First-principles data

* Ga<sub>2</sub>O<sub>3</sub> (gallium sesquioxide) in C2/m, β-gallia-type structure, axes b < c < a, β = 104°, in tension along [100], other stresses relaxed: r2SCAN shortest Ga–O bond length at peak stress among bonds present in the unstrained crystal 1.84 Å, longest Ga-O distance at maximum stress among pairs that are neighbours in the undeformed lattice 2.30 Å
* wurtzite AlN with 4.17% Gd on the cation sublattice, stress-free, one quasi-random Al46Gd2N48 cell, uniform polarization reversal through the layered hexagonal structure: HSE06 on r2SCAN+rVV10 geometries (remark: not checked against measurements) barrier height for polarization switching 231.9 meV per formula unit
* gaseous MnCl(CO)2⁻, quartet, anion of: dicarbonylchloromanganese: ωB97X-D3(BJ) (remark: a ground state's spin is unsure) internuclear separation R(Mn–Cl) 2.278 Å, distance from central Mn to ligand C 1.908 Å, θ_C-Mn-C 76 deg, C–Mn–Cl interatomic angle 142 deg
* gas-phase reaction Ti(NHtBu)(NMe2)3 → Ti(NH2)(NMe2)3 + Me2C=CH2: CCSD(T)//PBE0-D3(BJ) (remark: not checked against measurements) one-step enthalpy of the transition state relative to the reactants at 298 K 284.9 kJ/mol
* hydrogenated amorphous silicon (a-Si:H) containing 10% hydrogen (H<sub>12</sub>Si<sub>108</sub> supercell), reaction Si-Si + H2O → Si-OH + H-Si of one molecule with one Si-Si bond, at one 2.43 Å bond picked for a low transition state and for a low product, with the attacked Si bonded to 4 Si, and the leaving Si to 4 Si at angles of 62°, 91° and 119° to the bond: r2SCAN on r2SCAN+rVV10 geometries (remark: not checked against measurements; a learned potential made the glass; some cells of the glass have a lower form) ΔE(free molecule + empty glass → pre-reaction complex) 0.34 eV
* diamond cubic elemental silicon, Cl in an interstitial position, in the lowest form on its migration path: PBEsol (remark: the same calculation in r2SCAN missed its lab check) P<sub>min</sub> (q = +1, E<sub>F</sub> at VBM), lowest principal value of the elastic dipole tensor P<sub>ij</sub> (P > 0 for expansion) 4.5 eV, intermediate principal value of the elastic dipole tensor (positive = expansive) for charge state +1, Fermi level at the VBM 5.8 eV, largest principal value of the elastic dipole tensor in charge state +1 with the Fermi level at the VBM (positive for lattice expansion) 23.4 eV
* polar orthorhombic (Pca21) HfO2 with W on 12.5% of the cation sites and compensating vacancies on 6.25% of the cation sites, stress-free, one quasi-random Hf26W4O64 cell, uniform polarization reversal through the tetragonal structure: r2SCAN+rVV10 (remark: the tetragonal structure is distorted) average anion displacement relative to the cations 0.551 Å, average effective charge carried by an anion during switching -1.96 e
* polar orthorhombic HfO<sub>2</sub> (space group Pca2_1) with 12.5% of the cations replaced by Y and 6.25% of the anions replaced by F, stress-free, one quasi-random Hf28Y4O60F4 cell, uniform polarization reversal through the tetragonal structure: LDA (remark: the same calculation in r2SCAN+rVV10 missed its lab check; real films switch at far lower fields) forward-switching intrinsic E<sub>c</sub>, from the steepest gradient of the energy–polarization path 16.2 MV/cm, ideal coercive field from the steepest point of the switching energy profile, backward 13.7 MV/cm
* amorphous In-Ga-Zn oxide (In:Ga:Zn = 1:1:2), Zn atom (bonded to 4 O at 1.95 to 2.17 Å), defect-free, quenched sample 4: r2SCAN with semicore states (remark: such values missed their lab check; a learned potential made the glass) ⁶⁷Zn NQCC (C_Q) 23.6 MHz
* reaction of NH<sub>2</sub>OH, via its O atom, with the TiO<sub>2</sub> cluster model Ti(OH)<sub>3</sub>-OTi(OH)<sub>3</sub> that breaks the Ti–O bond in aqueous solution, 3 further explicit waters, etchant at 1 mol/L, direct path with no adduct: B3LYP-D4/C-PCM (remark: this method missed its lab check; rough, as its top isn't a saddle; a lower path may exist; the metal has fewer neighbors than in many solids, so may react far more easily than its film; the metal may hold too few waters; ωB97M-V's barriers on metals are below measured ones; forms with a further bridge, which can be much lower, were left out) Gibbs energy change at 25 °C on going from the structure at the foot of the ωB97M-V barrier to the one at its top 32.3 kJ/mol
* amorphous Si<sub>3</sub>N<sub>4</sub> with 4.3 NH<sub>2</sub> and 4.3 NH per 100 Å² of surface, RuO4 adsorbed on a full inhibitor layer of hexafluoroacetylacetone (enol) (bound by Hhfac + NH2* → C5HO2F6* + NH3; 1.7 per nm²), less one molecule per cell,, 1.16 nm² cell: transition-state theory on HSE06-D3(BJ)//r2SCAN+rVV10 (remark: not checked against measurements; one patch of a glass that a learned potential made; the slab has a lower form; with estimated vibrations) Arrhenius E<sub>des</sub> for intact molecular desorption at 250 °C 0.54 eV, log10[k<sub>des</sub>,mol (s⁻¹)] at 150 °C 8.9, log10[k<sub>des</sub>,mol (s⁻¹)] at 250 °C 10.2, log10[k<sub>des</sub>,mol (s⁻¹)] at 350 °C 11.0
* a-HfO<sub>2</sub> with OH coverage of 6.7 nm⁻², C atom (bonded to 3 H and N; one of 4 alike) of intact adsorbed SiMe2(NMe2)2, coverage 0.84 per nm²: PBEsol ΔSCF on r2SCAN+rVV10 geometries (remark: not checked against measurements; one small patch, and a learned potential made the glass) C 1s core-electron binding energy shift (ΔCEBE) from C with 3 H and one N as bonded neighbors in an isolated Me2Si(NMe2)2 molecule -1.15 eV
* a-InGaZnO (In:Ga:Zn = 3:2:1), Ga atom (bonded to 4 O; 3.08 Å from the defect) at interstitial H (charge +1; as a hydroxyl; nearest metals Ga at 2.4 Å, Zn at 2.5 Å, Ga at 3.1 Å, In at 3.2 Å and Zn at 3.7 Å): LAK on r2SCAN geometries (remark: such values missed their lab check; a learned potential made the glass) quadrupole interaction constant C_Q of the ⁷¹Ga nucleus 9.8 MHz
* HfO<sub>2</sub> (polar orthorhombic, No. 29) doped with In and Nb on 3.12% and 3.12% of the cation sites respectively, stress-free, one quasi-random Hf30InNbO64 cell, uniform polarization reversal through the tetragonal structure: r2SCAN (remark: not checked against measurements) barrier height for polarization switching 78.1 meV per formula unit, energy offset of the reversed-polarization state from the starting state, without dopant migration -0.8 meV per formula unit, P<sub>sp</sub> (half the switching charge along c) 51.9 μC cm⁻²
* Ca vacancy in the terminating Ca layer of C15-structured Al<sub>2</sub>Ca(100), ideal cut, lowest-energy termination: r2SCAN + transition-state theory with r2SCAN vibrations (remark: this method missed its lab check on pure metals' adatoms; this ideal face wouldn't be stable in equilibrium) log10 D<sub>slow</sub> (defect diffusivity in cm²/s along the slower of two orthogonal surface axes, 300 °C) -14.5
* hydrolysis of the Si–N bond in the silicon nitride cluster model Si(NH<sub>2</sub>)<sub>2</sub>F-NHSiH<sub>3</sub> by water in aqueous solution, 1 further explicit water, in pure water, associative path: ωB97M-V/SMD//B3LYP-D4 (remark: this method missed its lab check; ωB97M-V's Si-N barriers are far below those from measured etch rates) gas-phase electronic energy component of the Gibbs free energy of activation at 25 °C 11.0 kJ/mol, ΔΔG‡_solv (continuum model, 25 °C) 14.3 kJ/mol, ZPE contribution to ΔG‡ at 25 °C 4.9 kJ/mol, thermal enthalpy part of the Gibbs energy barrier at 25 °C -7.6 kJ/mol, entropy correction (-TΔS) to the Gibbs activation energy at 25 °C 51.5 kJ/mol
* amorphous SiBCN containing 8 atomic percent hydrogen (modeled as Si<sub>28</sub>B<sub>24</sub>N<sub>54</sub>C<sub>8</sub>H<sub>10</sub>), reaction Si-C + HF → Si-F + H-C of one molecule with one Si-C bond, at one 1.96 Å bond picked as typical, with the attacked Si bonded to 3 N and 1 C, and the leaving C to 1 B and 3 Si at angles of 80°, 108° and 134° to the bond, in the product: r2SCAN+rVV10 (remark: the glass is a bond-switching model; other bonds change too; the molecule splits at another bond first) partial charge of the attacked silicon from Bader analysis 3.13 e, Bader effective charge of the departing C atom -1.96 e, q<sub>Bader</sub>(F of the molecule) -0.90 e, Bader charge of the transferred hydrogen -0.07 e
* ordered Hf<sub>0.5</sub>Zr<sub>0.5</sub>O<sub>2</sub> in Pc, Zr-site La, polar orthorhombic phase, Hf and Zr in alternate (001) planes, charge +1, spin 1, about C1 symmetry: HSE06 (remark: a lower, rearranged state exists; the defect's images may have set the spin's place) total net spin on hafnium atoms -0.02 electrons, total net spin on lanthanum atoms 0.04 electrons, total net spin on oxygen atoms 2.02 electrons, total net spin on zirconium atoms -0.05 electrons
* reaction Si(CH3)2(N(C(CH3)(NCH3))(CH3))* → Me-amd* + Si(CH3)2* on Ru(0001), Me-amd: N,N'-dimethylacetamidinate: rev-vdW-DF2 (remark: not checked against measurements) reaction energy relative to isolated adsorbed species, without coadsorbate interactions -0.16 eV
* antipolar o-HfO<sub>2</sub> (Pbca) with 6.25% of cation sites occupied by Sc and 6.25% by Nb, stress-free, one quasi-random Hf28Sc2Nb2O64 cell: r2SCAN+rVV10 (remark: not checked against measurements) E − E_Pca2_1 -17.0 meV per formula unit
* a-InGaZnO (In:Ga:Zn = 1:2:1), Ga atom (bonded to 4 O; to 5 O without the defect; 3.68 Å from the defect) at interstitial H (charge -1; as a hydroxyl; nearest metals Ga at 2.3 Å, Zn at 2.3 Å, In at 2.6 Å, Ga at 2.8 Å and Ga at 3.0 Å): r2SCAN (remark: such values missed their lab check; a learned potential made the glass; it may ionize in a larger cell; metals trap two of the electrons, and in HSE06 such forms are almost never as stable as charge +1) quadrupole interaction constant C_Q of the ⁷¹Ga nucleus 15.6 MHz, quadrupole asymmetry parameter η 0.37
* Al<sub>3</sub>Pt<sub>2</sub> in P-3m1, off-center C on the Al site, the 1a Al site: r2SCAN + defect scattering theory (remark: not checked against measurements) direction-averaged residual resistivity per atomic percent in the dilute limit 14.4 μΩ cm per at.%, dilute-limit defect resistivity per at.% for current along a 9.32 μΩ cm per at.%, specific residual resistivity along the c axis (dilute limit) 24.6 μΩ cm per at.%
* a-InGaZnO (In:Ga:Zn = 10:1:1), In atom (bonded to 5 O at 2.05 to 2.17 Å), defect-free, quenched sample 3: HSE06 on r2SCAN geometries (remark: such values missed their lab check, which had only other elements; a learned potential made the glass) C_Q (e²qQ/h) of ¹¹⁵In 298 MHz
* the gas-phase silylation MoCl5 + Si2H6 → Mo(SiH3)Cl4 + SiH3Cl: ωB97X-D3(BJ) bond length r(Mo–Cl) (reactant 1, reacting bond) 2.28 Å, Mo–Cl Mayer bond order in the first reactant (reacting bond) 1.13, Mo Hirshfeld charge (first reactant) 0.65 e, reactive silicon–silicon bond length in the second reactant 2.33 Å, Si–Si Mayer BO (reacting bond of reactant 2) 0.95, Hirshfeld partial charge on Si at the reaction site of the second reactant 0.2 e
* gas-phase reaction WF6 + Si(OCH3)(OSiH3)3 → W(OSi(OSiH3)3)F5 + CH3F, second reactant: a molecular model of a methoxy group; surface modeled: silica: ωB97M-V//ωB97X-D3(BJ) (remark: not checked against measurements) enthalpy of activation at 298 K (singlet pathway, from separated reactants) 211.7 kJ/mol
* gaseous Sc(NH2), name: amidoscandium: ωB97M-V//ωB97X-D3(BJ) (remark: not checked against measurements; spin-contaminated) anion VDE 0.57 eV
* gaseous ScF2⁺, singlet, cation of: scandium difluoride: ωB97X-D3(BJ) harmonic vibrational wavenumber (mode 1 of 3, in increasing order) 174 cm⁻¹, harmonic vibrational wavenumber (mode 2 of 3, in increasing order) 796 cm⁻¹, harmonic vibrational wavenumber (mode 3 of 3, in increasing order) 819 cm⁻¹
* near-interface V_O, monoclinic HfO<sub>2</sub>(001) on amorphous SiO<sub>2</sub>, 3.4 Å into the amorphous SiO2 from interface 1, at a site bonded to 2 Si: HISS (remark: one site in one model; the same calculation in HSE06 missed its lab check) (+2/0) charge transition level above the VBM of monoclinic HfO<sub>2</sub> 2.98 eV
* grain-boundary W in fcc Cu, S11 (113)[1-10] symmetric tilt boundary, substituting on the most open Cu site, one solute atom per 0.85 nm²: r2SCAN (remark: this method missed its lab check) segregation energy relative to a substitutional site in bulk Cu (negative = favorable segregation) -0.19 eV
* loss of one Cl atom from adsorbed SiClI<sub>3</sub> to the surface, forming SiI<sub>3</sub>* and Cl*, on Si-terminated NbSi<sub>2</sub>(10-12): optB88-vdW//rev-vdW-DF2 (remark: not checked against measurements) reaction energy relative to isolated adsorbed species, without coadsorbate interactions -1.35 eV
* Te + F⁻ dissociation channel of gas-phase TeF⁻: ωB97M-V//ωB97X-D3(BJ) (remark: not checked against measurements) E<sub>diss</sub> at 0 K 2.28 eV
* anatase TiO<sub>2</sub>(001) bearing 4.7 terminal OH groups per nm², after uptake of 1.6 HCl per nm², 1.28 nm² cell: r2SCAN+rVV10 initial mean Bader charge of surface O later bonded to 1 added H -1.13 e, mean Bader charge of surface O bonded to 1 added H, after modification -1.24 e, starting mean length of the surviving O–Ti back bonds at surface O to which 1 added H will be bonded 1.808 Å, mean interatomic distance along intact O–Ti back bonds in the modified surface, for surface O binding 1 added H 2.079 Å